1. orthorhombic Li$_{9}$Bi$_{2}$Sb in No. 71, (0 0 1) face, 21.0 Å film: HSE06@PBE electron affinity 3.1 eV
2. rhombohedral bismuth antimonide in No. 160, (11$\bar{2}$0) face, 11.1 Å film: DFT-PBEsol electron affinity 4.3 eV
3. trigonal InGaAlAs$_{3}$ in No. 156, (11$\bar{2}$0) face, 6.2 Å film: DFT-PBEsol electron affinity 4.8 eV
4. Al2TeSe, sheet: PBE+D3(BJ) (remark: doubtful) electron affinity 3.6 eV
5. rhombohedral chromium silicon tritelluride in No. 148, two-dimensional structure, 3 layers: DFT (LDA) electron affinity 4.8 eV
6. orthorhombic Cd$_{3}$S$_{2}$Se in No. 44, (0 1 0) face, 12.6 Å film: HSE06@PBE electron affinity 4.3 eV
7. stishovite (silicon(IV) oxide), (1 1 0) face, 14.8 Å film: DFT (LDA) electron affinity 4.2 eV [measured: SiO2 (phase not stated): electron affinity 0.9 eV]
8. vacancy-ordered double perovskite Rb2TiCl6 in Fm-3m, (111) surface, 5.9 Å film: SCAN electron affinity 4.5 eV
9. MgZnCl4 in C2/m, sheet, 4 layers: DFT (LDA) electron affinity 3.9 eV
10. CdI2-type manganese diiodide, two-dimensional structure, 3 layers: DFT (LDA) (remark: not the ground state) electron affinity 4.8 eV
11. monoclinic ordered Hf$_{0.5}$Zr$_{0.5}$O$_{2}$ in No. 7, (0 1 0) face, 5.1 Å film: DFT-PBE electron affinity 3.8 eV
12. orthorhombic Ga$_{3}$NAs$_{2}$ in No. 44, (1 0 0) face, 3.8 Å film: DFT-PBE electron affinity 3.6 eV
13. orthorhombic ordered W$_{0.5}$Mo$_{0.5}$O$_{3}$ in No. 26, two-dimensional structure, 2 layers: HSE06@PBE (remark: doubtful) electron affinity 6.4 eV
14. corundum-type indium sesquioxide, (0001) face, 7.4 Å film: HSE06@PBE electron affinity 4.9 eV [measured: In2O3 (Ia-3): electron affinity 4.5 eV]
15. MoS2, neutral Mo-on-S antisite in a sheet, 36-atom cell: DFT-r2SCAN (remark: doubtful) electron affinity 4.5 eV
16. cubic dipotassium sulfide in No. 225, (1 1 1) face, 16.6 Å film: DFT (LDA) electron affinity 1.3 eV
17. layered α-lithium metaaluminate, (11$\bar{2}$0) face, 11.2 Å film: DFT-r2SCAN electron affinity 1.8 eV
18. thallium indium sulfide-II, (11$\bar{2}$0) face, 3.8 Å film: WC electron affinity 4.1 eV
19. cubic SrCaOsH$_{6}$ in No. 216, (1 1 0) face, 7.8 Å film: PW91 electron affinity 2.4 eV
20. cubic rubidium hexaiodoplatinate(IV) in No. 225, (1 1 1) face, 19.3 Å film: DFT-r2SCAN electron affinity 4.9 eV
21. InGaPAs in R3m, (11-20) surface, 8.3 Å film: HSE06@PBE electron affinity 3.7 eV
22. orthorhombic HfZrO$_{3}$Te in No. 25, two-dimensional structure, 2 layers: DFT (LDA) (remark: doubtful) electron affinity 4.3 eV
23. 3R-MoSSe in No. 160, two-dimensional structure, 2 layers: DFT-HSE06 (remark: doubtful) electron affinity 4.7 eV
24. lithium zinc phosphide, (110) thin film, about 8 Å thick: DFT-PBEsol electron affinity 2.8 eV